Calculated properties

Within DFT-r2SCAN, CrSe3U [No. 62] is found to have a vibrational free energy at 50 K of 24 meV atom⁻¹, a vibrational free energy at 100 K of 19 meV atom⁻¹, a vibrational free energy at 200 K of -5 meV atom⁻¹, a vibrational free energy at 298 K of -41 meV atom⁻¹, a vibrational free energy at 600 K of -193 meV atom⁻¹ and a vibrational free energy at 1000 K of -454 meV atom⁻¹.
Within DFT-r2SCAN, Ca3GaN3 [P63/m] is found to have a vibrational free energy at 50 K of 57 meV atom⁻¹, a vibrational free energy at 100 K of 56 meV atom⁻¹, a vibrational free energy at 200 K of 46 meV atom⁻¹, a vibrational free energy at 298 K of 28 meV atom⁻¹, a vibrational free energy at 600 K of -64 meV atom⁻¹ and a vibrational free energy at 1000 K of -243 meV atom⁻¹.
Cs2RbAs2Cl9 [P-3m1] was studied in r2SCAN+rVV10, where its vibrational free energy at 50 K equals 22 meV atom⁻¹, its vibrational free energy at 100 K equals 15 meV atom⁻¹, its vibrational free energy at 200 K equals -13 meV atom⁻¹, its vibrational free energy at 298 K equals -53 meV atom⁻¹, its vibrational free energy at 600 K equals -217 meV atom⁻¹ and its vibrational free energy at 1000 K equals -494 meV atom⁻¹.
Within r2SCAN+U, FeMg30MnO32 [No. 47] is found to have a vibrational free energy at 50 K of 73 meV atom⁻¹, a vibrational free energy at 100 K of 73 meV atom⁻¹, a vibrational free energy at 200 K of 68 meV atom⁻¹, a vibrational free energy at 298 K of 57 meV atom⁻¹, a vibrational free energy at 600 K of -12 meV atom⁻¹ and a vibrational free energy at 1000 K of -158 meV atom⁻¹.
Au3Bi4Pr3 [No. 220] was studied in r2SCAN+rVV10, where its vibrational free energy at 50 K equals 15 meV atom⁻¹, its vibrational free energy at 100 K equals 6 meV atom⁻¹, its vibrational free energy at 200 K equals -26 meV atom⁻¹, its vibrational free energy at 298 K equals -70 meV atom⁻¹, its vibrational free energy at 600 K equals -251 meV atom⁻¹ and its vibrational free energy at 1000 K equals -551 meV atom⁻¹.
CoF5In [No. 15] was studied in r2SCAN+U, where its vibrational free energy at 50 K equals 48 meV atom⁻¹, its vibrational free energy at 100 K equals 46 meV atom⁻¹, its vibrational free energy at 200 K equals 32 meV atom⁻¹, its vibrational free energy at 298 K equals 9 meV atom⁻¹, its vibrational free energy at 600 K equals -100 meV atom⁻¹ and its vibrational free energy at 1000 K equals -303 meV atom⁻¹.
AgZn2GaSe4 [I-42m] was studied in DFT-r2SCAN, where its vibrational free energy at 50 K equals 26 meV atom⁻¹, its vibrational free energy at 100 K equals 21 meV atom⁻¹, its vibrational free energy at 200 K equals -3 meV atom⁻¹, its vibrational free energy at 298 K equals -37 meV atom⁻¹, its vibrational free energy at 600 K equals -187 meV atom⁻¹ and its vibrational free energy at 1000 K equals -444 meV atom⁻¹.
Within r2SCAN+rVV10, As2CaSrZn [No. 36] is found to have a vibrational free energy at 50 K of 27 meV atom⁻¹, a vibrational free energy at 100 K of 22 meV atom⁻¹, a vibrational free energy at 200 K of 1 meV atom⁻¹, a vibrational free energy at 298 K of -32 meV atom⁻¹, a vibrational free energy at 600 K of -175 meV atom⁻¹ and a vibrational free energy at 1000 K of -425 meV atom⁻¹.
Within DFT-r2SCAN, SrAg2SiSeS3 [P1] is found to have a vibrational free energy at 50 K of 33 meV atom⁻¹, a vibrational free energy at 100 K of 27 meV atom⁻¹, a vibrational free energy at 200 K of 3 meV atom⁻¹, a vibrational free energy at 298 K of -30 meV atom⁻¹, a vibrational free energy at 600 K of -176 meV atom⁻¹ and a vibrational free energy at 1000 K of -427 meV atom⁻¹.
Within DFT-r2SCAN, BaY2O4 [Pnma] is found to have a vibrational free energy at 50 K of 51 meV atom⁻¹, a vibrational free energy at 100 K of 49 meV atom⁻¹, a vibrational free energy at 200 K of 37 meV atom⁻¹, a vibrational free energy at 298 K of 17 meV atom⁻¹, a vibrational free energy at 600 K of -84 meV atom⁻¹ and a vibrational free energy at 1000 K of -276 meV atom⁻¹.
Within DFT-r2SCAN, AgO4Te [No. 14] is found to have a vibrational free energy at 50 K of 66 meV atom⁻¹, a vibrational free energy at 100 K of 64 meV atom⁻¹, a vibrational free energy at 200 K of 55 meV atom⁻¹, a vibrational free energy at 298 K of 39 meV atom⁻¹, a vibrational free energy at 600 K of -48 meV atom⁻¹ and a vibrational free energy at 1000 K of -219 meV atom⁻¹.
Within DFT-r2SCAN, Ba2C6MgN6O6 [No. 148] is found to have a vibrational free energy at 50 K of 122 meV atom⁻¹, a vibrational free energy at 100 K of 121 meV atom⁻¹, a vibrational free energy at 200 K of 113 meV atom⁻¹, a vibrational free energy at 298 K of 101 meV atom⁻¹, a vibrational free energy at 600 K of 37 meV atom⁻¹ and a vibrational free energy at 1000 K of -95 meV atom⁻¹.
Bi(SeO3)Cl [Pnma] was studied in DFT-r2SCAN, where its vibrational free energy at 50 K equals 52 meV atom⁻¹, its vibrational free energy at 100 K equals 48 meV atom⁻¹, its vibrational free energy at 200 K equals 31 meV atom⁻¹, its vibrational free energy at 298 K equals 6 meV atom⁻¹, its vibrational free energy at 600 K equals -111 meV atom⁻¹ and its vibrational free energy at 1000 K equals -322 meV atom⁻¹.
Within DFT-r2SCAN, Be2MgN2 [No. 164] is found to have a vibrational free energy at 50 K of 105 meV atom⁻¹, a vibrational free energy at 100 K of 104 meV atom⁻¹, a vibrational free energy at 200 K of 102 meV atom⁻¹, a vibrational free energy at 298 K of 96 meV atom⁻¹, a vibrational free energy at 600 K of 49 meV atom⁻¹ and a vibrational free energy at 1000 K of -65 meV atom⁻¹.
Cr5Si3 [I4/mcm] was studied in DFT-r2SCAN, where its vibrational free energy at 50 K equals 51 meV atom⁻¹, its vibrational free energy at 100 K equals 50 meV atom⁻¹, its vibrational free energy at 200 K equals 41 meV atom⁻¹, its vibrational free energy at 298 K equals 23 meV atom⁻¹, its vibrational free energy at 600 K equals -71 meV atom⁻¹ and its vibrational free energy at 1000 K equals -255 meV atom⁻¹.
LiLa2MoO6 [P21/c] was studied in r2SCAN+U, where its vibrational free energy at 50 K equals 58 meV atom⁻¹, its vibrational free energy at 100 K equals 56 meV atom⁻¹, its vibrational free energy at 200 K equals 45 meV atom⁻¹, its vibrational free energy at 298 K equals 26 meV atom⁻¹, its vibrational free energy at 600 K equals -70 meV atom⁻¹ and its vibrational free energy at 1000 K equals -254 meV atom⁻¹.
KNa2O9P3 [No. 2] was studied in DFT-r2SCAN, where its vibrational free energy at 50 K equals 86 meV atom⁻¹, its vibrational free energy at 100 K equals 85 meV atom⁻¹, its vibrational free energy at 200 K equals 74 meV atom⁻¹, its vibrational free energy at 298 K equals 58 meV atom⁻¹, its vibrational free energy at 600 K equals -26 meV atom⁻¹ and its vibrational free energy at 1000 K equals -189 meV atom⁻¹.
parakeldyshite (Na2O7Si2Zr) was studied in DFT-r2SCAN, where its vibrational free energy at 50 K equals 79 meV atom⁻¹, its vibrational free energy at 100 K equals 78 meV atom⁻¹, its vibrational free energy at 200 K equals 69 meV atom⁻¹, its vibrational free energy at 298 K equals 54 meV atom⁻¹, its vibrational free energy at 600 K equals -27 meV atom⁻¹ and its vibrational free energy at 1000 K equals -188 meV atom⁻¹.
γ''-NbNi3 [No. 139] was studied in DFT-r2SCAN, where its vibrational free energy at 50 K equals 36 meV atom⁻¹, its vibrational free energy at 100 K equals 33 meV atom⁻¹, its vibrational free energy at 200 K equals 19 meV atom⁻¹, its vibrational free energy at 298 K equals -6 meV atom⁻¹, its vibrational free energy at 600 K equals -124 meV atom⁻¹ and its vibrational free energy at 1000 K equals -341 meV atom⁻¹.
Within r2SCAN+rVV10, BrLuS [No. 59] is found to have a vibrational free energy at 50 K of 28 meV atom⁻¹, a vibrational free energy at 100 K of 22 meV atom⁻¹, a vibrational free energy at 200 K of -1 meV atom⁻¹, a vibrational free energy at 298 K of -35 meV atom⁻¹, a vibrational free energy at 600 K of -183 meV atom⁻¹ and a vibrational free energy at 1000 K of -438 meV atom⁻¹.
Within DFT-r2SCAN, Nb [Im-3m] is found to have a vibrational free energy at 50 K of 26 meV atom⁻¹, a vibrational free energy at 100 K of 21 meV atom⁻¹, a vibrational free energy at 200 K of -1 meV atom⁻¹, a vibrational free energy at 298 K of -34 meV atom⁻¹, a vibrational free energy at 600 K of -179 meV atom⁻¹ and a vibrational free energy at 1000 K of -431 meV atom⁻¹.
SrAl2Te4 [I422] was studied in r2SCAN+rVV10, where its vibrational free energy at 50 K equals 26 meV atom⁻¹, its vibrational free energy at 100 K equals 20 meV atom⁻¹, its vibrational free energy at 200 K equals -6 meV atom⁻¹, its vibrational free energy at 298 K equals -43 meV atom⁻¹, its vibrational free energy at 600 K equals -199 meV atom⁻¹ and its vibrational free energy at 1000 K equals -465 meV atom⁻¹.
Ca2FeO6Ta [No. 14] was studied in r2SCAN+U, where its vibrational free energy at 50 K equals 63 meV atom⁻¹, its vibrational free energy at 100 K equals 61 meV atom⁻¹, its vibrational free energy at 200 K equals 53 meV atom⁻¹, its vibrational free energy at 298 K equals 36 meV atom⁻¹, its vibrational free energy at 600 K equals -51 meV atom⁻¹ and its vibrational free energy at 1000 K equals -223 meV atom⁻¹.
Within DFT-r2SCAN, MgO [Fm-3m] is found to have a vibrational free energy at 50 K of 75 meV atom⁻¹, a vibrational free energy at 100 K of 74 meV atom⁻¹, a vibrational free energy at 200 K of 70 meV atom⁻¹, a vibrational free energy at 298 K of 60 meV atom⁻¹, a vibrational free energy at 600 K of -7 meV atom⁻¹ and a vibrational free energy at 1000 K of -150 meV atom⁻¹.
BaBiGaO4 [P21/m] was studied in DFT-r2SCAN, where its vibrational free energy at 50 K equals 52 meV atom⁻¹, its vibrational free energy at 100 K equals 48 meV atom⁻¹, its vibrational free energy at 200 K equals 32 meV atom⁻¹, its vibrational free energy at 298 K equals 7 meV atom⁻¹, its vibrational free energy at 600 K equals -109 meV atom⁻¹ and its vibrational free energy at 1000 K equals -318 meV atom⁻¹.
Within DFT-r2SCAN, HoBi2O4Br [P4/mmm] is found to have a vibrational free energy at 50 K of 46 meV atom⁻¹, a vibrational free energy at 100 K of 43 meV atom⁻¹, a vibrational free energy at 200 K of 27 meV atom⁻¹, a vibrational free energy at 298 K of 2 meV atom⁻¹, a vibrational free energy at 600 K of -115 meV atom⁻¹ and a vibrational free energy at 1000 K of -328 meV atom⁻¹.
Within r2SCAN+rVV10, As4In2Sr3 [No. 58] is found to have a vibrational free energy at 50 K of 23 meV atom⁻¹, a vibrational free energy at 100 K of 17 meV atom⁻¹, a vibrational free energy at 200 K of -7 meV atom⁻¹, a vibrational free energy at 298 K of -43 meV atom⁻¹, a vibrational free energy at 600 K of -197 meV atom⁻¹ and a vibrational free energy at 1000 K of -462 meV atom⁻¹.
La2Hf2O5Se2 [I4/mmm] was studied in DFT-r2SCAN, where its vibrational free energy at 50 K equals 48 meV atom⁻¹, its vibrational free energy at 100 K equals 46 meV atom⁻¹, its vibrational free energy at 200 K equals 31 meV atom⁻¹, its vibrational free energy at 298 K equals 8 meV atom⁻¹, its vibrational free energy at 600 K equals -103 meV atom⁻¹ and its vibrational free energy at 1000 K equals -308 meV atom⁻¹.
NiO4U [No. 74] was studied in r2SCAN+U, where its vibrational free energy at 50 K equals 60 meV atom⁻¹, its vibrational free energy at 100 K equals 58 meV atom⁻¹, its vibrational free energy at 200 K equals 48 meV atom⁻¹, its vibrational free energy at 298 K equals 30 meV atom⁻¹, its vibrational free energy at 600 K equals -64 meV atom⁻¹ and its vibrational free energy at 1000 K equals -244 meV atom⁻¹.
YbGa4 [C2/m] was studied in DFT-r2SCAN, where its vibrational free energy at 50 K equals 22 meV atom⁻¹, its vibrational free energy at 100 K equals 16 meV atom⁻¹, its vibrational free energy at 200 K equals -11 meV atom⁻¹, its vibrational free energy at 298 K equals -49 meV atom⁻¹, its vibrational free energy at 600 K equals -209 meV atom⁻¹ and its vibrational free energy at 1000 K equals -481 meV atom⁻¹.
Ba3Fe2O9Ti [No. 186] was studied in r2SCAN+U, where its vibrational free energy at 50 K equals 57 meV atom⁻¹, its vibrational free energy at 100 K equals 55 meV atom⁻¹, its vibrational free energy at 200 K equals 44 meV atom⁻¹, its vibrational free energy at 298 K equals 26 meV atom⁻¹, its vibrational free energy at 600 K equals -70 meV atom⁻¹ and its vibrational free energy at 1000 K equals -253 meV atom⁻¹.
Within DFT-r2SCAN, B10H10Li2 [No. 181] is found to have a vibrational free energy at 50 K of 180 meV atom⁻¹, a vibrational free energy at 100 K of 179 meV atom⁻¹, a vibrational free energy at 200 K of 176 meV atom⁻¹, a vibrational free energy at 298 K of 169 meV atom⁻¹, a vibrational free energy at 600 K of 130 meV atom⁻¹ and a vibrational free energy at 1000 K of 37 meV atom⁻¹.